Computed values

At the DFT-PBEsol level, MgV2O4 (space group I41/amd) (at 5 GPa) shows a net magnetic moment μ of 0.00 μB/atom.
According to LAK, CoP2O6 (space group P-31m) (on the lattice of CoAs2O6) has a net magnetic moment μ of 0.33 μB/atom.
At the DFT-HSE06 level, FeCuLuBaO5 (space group #99) (uniaxial strain ∥ [110]: +1.5%, transverse dimensions constant) (remark: not the ground state) shows a net magnetic moment μ of 0.56 μB/atom.
At the DFT-PBEsol level, CoIrTi4 (space group #123) (+1.2% shear deformation between [100] and [001]) (remark: doubtful) shows a net magnetic moment μ of 0.03 μB/atom.
According to DFT-r2SCAN, Sn4CoMn3 (space group #123) has a net magnetic moment μ of 1.54 μB/atom.
At the DFT-r2SCAN level, Hf2FePb (space group Cmcm) shows a net magnetic moment μ of 0.26 μB/atom.
According to DFT-r2SCAN, MnFe8Pd2Ni (space group Pmm2) (+2.4% uniaxial strain along [001]) has a net magnetic moment μ of 2.26 μB/atom.
According to DFT-r2SCAN, CaMn2As2 (space group P-3m1) (remark: not the ground state) has a net magnetic moment μ of 1.96 μB/atom.
At the DFT (LDA) level, AlVO3 (space group #194) (parallel spins) shows a net magnetic moment μ of 0.40 μB/atom.
According to DFT-HSE06, Sn2MoS4Se2 (space group #12) ((001) plane strained biaxially by +2%) has a net magnetic moment μ of 0.22 μB/atom.
According to DFT-r2SCAN, Ce2PdIn8 (space group P4/mmm) (at 1 GPa) (remark: doubtful: the run may have ended in a false, metastable or unconverged electronic or spin state) has a net magnetic moment μ of 0.18 μB/atom.
At the DFT (LDA) level, uranium digermanide (space group #65) shows a net magnetic moment μ of 0.46 μB/atom. Measurements on it find a saturation moment per atom of 0.467 μB (low temperature).